Computed values

- Ga2O3 in the amorphous state, Ga atom (bonded to 4 O at 1.79 to 1.87 Å), quenched sample no. 8, free of defects: r²SCAN with semicore states (remark: such values missed their lab check; a learned potential made the glass) quadrupole coupling C_Q of ⁷¹Ga 27.3 MHz
- (2×1)-reconstructed Si(100) surface with each dimer atom capped by a single H, etch step (*Si)2SiI2 + HI(g) → (*Si)SiI3 + *SiH (HI breaking the Si-Si back bond; once the site has reacted with 1 HI), supercell cross-section 1.18 nm²: transition-state theory on HSE06-D3(BJ)//r²SCAN+rVV10 with a ωB97M-V cluster correction (remark: r2SCAN+rVV10 missed its lab check on barriers) log10 of the rate of crossing the barrier in s⁻¹ (from the gas at 1 Torr, per free site, 25 °C) -17.9, log10 of the rate of crossing the barrier in s⁻¹ (from the gas at 1 Torr, per free site, 250 °C) -9.0, log10 of the rate of crossing the barrier in s⁻¹ (from the gas at 1 Torr, per free site, 600 °C) -4.1, log10 of the rate constant of crossing the barrier in s⁻¹ (from the adsorbed state, 25 °C) -11.6, log10 of the rate constant of crossing the barrier in s⁻¹ (from the adsorbed state, 250 °C) -1.4
- fluorinated (001)-oriented m-HfO2 slab with 7.6 bridge-bonded F atoms per nm², Si atom (in H6NSi2; bonded to 3 H and N; one of 2 alike) of reacted trisilylamine (split into H6NSi2 (on Hf) and SiH3 (on O)), coverage 0.95 × 10¹⁴ cm⁻²: r²SCAN on r²SCAN+rVV10 geometries (remark: one of several forms of this termination; the surface is metastable, as it has a lower form; other products may be lower) Bader charge of Si (ground state) 2.73 e, Bader charge of Si (with the core hole, counting its charge) 2.10 e, adsorbate's gain of Bader electrons with the core hole (which overstates the charge transfer) 0.18
- an extra Ti atom in amorphous La2O3, Fermi level at mid-gap: PBEsol on r²SCAN geometries (remark: not checked against measurements; a learned potential made the glass; this method may prefer other sites) most stable charge state 4 e
- magnesium oxide, substitutional Ga impurity at the Mg site neighboring a substitutional Na impurity at the Mg site, net charge 0 e: r2SCAN (remark: such values missed their lab check, which had only other elements) initial-state Mg 2p binding-energy shift from the perfect crystal (mean over 3 atoms 3.9 Å from the defect's centre) -0.10 eV, initial-state Mg 2p binding-energy shift from the perfect crystal (one atom 4.4 Å from the defect's centre) -0.08 eV
- reaction NiCp(NO)* → Ni(NO)* + (Cp)* on Si-terminated NiSi2(111) precovered with 5.2 I per nm², cell cross-section 1.15 nm^2: harmonic transition-state theory on r²SCAN+rVV10//rev-vdW-DF2 (remark: the same calculation in rev-vdW-DF2 missed its lab check on clean surfaces' barriers; may be too fast, as any rise to the separated fragments isn't counted) log10 of the reaction probability per collision from the gas (300 °C, if the layer doesn't block it) -3.6
- an extra Ni atom in amorphous SiO2 of low density, charge +1, Fermi level at mid-gap, mean over cells' lowest sites: r2SCAN (remark: not checked against measurements; the glass is a bond-switching model) solution energy (against bulk Ni) 2.50 eV, solution energy (against a free Ni atom) -2.09 eV
- Ru(0001) + 1/4 ML O (hcp hollows, 2×2), band of the rock of CH3 bonded to C (mixed with the C-C stretch of CH bonded to two C and Pt; the lower in wavenumber of 2 such; one mode per cell) at the reacting site after the step Pt(MeCp)Me3 → Pt(MeCp)Me2* + Me*, supercell cross-section 1.0 nm²: r²SCAN+rVV10 (remark: not checked against measurements; the product may have lower forms) infrared intensity (per cell, field normal to the surface) 0.1 km/mol